First-principles data

According to r²SCAN, Dy3Al3O8(CO3) (P63/mcm) (no spin) (remark: 4f levels left out) has a calculated smallest direct gap of 4.19 eV. According to r²SCAN, Ba1 O3 Ti1 (No. 160) has an E_form of -2.7 eV atom⁻¹. Experimentally, Ba1 O3 Ti1 (P4mm) has a formation enthalpy of -1659.8 kJ/mol (298 K). According to r2SCAN+rVV10, Cu1 I1 Te2 (No. 14) has an electron density-of-states effective mass of 1.81 m_e, a lightest principal electron mass of 0.84 m_e, a largest principal value of the conduction-band effective mass tensor of 2.14 m_e, an energy separation to the next conduction band at the CBM of 0.11 eV, a density of states effective mass of holes m_dh of 8.25 m_e and a smallest principal effective mass of holes of 2.30 m_e. At the GGA-PBEsol level, Pd1 Rh1 Sc2 (No. 225) shows an electrical resistivity at 300 K of 8 micro-ohm cm. At the r²SCAN level, Ba1 Mg3 S4 (No. 6) shows an E_form of -1.7 eV atom⁻¹. According to r2SCAN+U, Fe1 Li2 Ni1 O4 (No. 10) (remark: the magnetic order is undecided) has a magnetic moment of 0.8 μB/atom. According to r²SCAN, C1 Ca2 Sb1 (No. 139) has a ρ of 3.41 g/cm^3, a decomposition energy (negative if stable) of 24 meV atom⁻¹ and an E_coh of 4.41 eV atom⁻¹. According to rev-vdW-DF2, H3 Li4 (No. 164) has a V/N of 10 Å³/atom.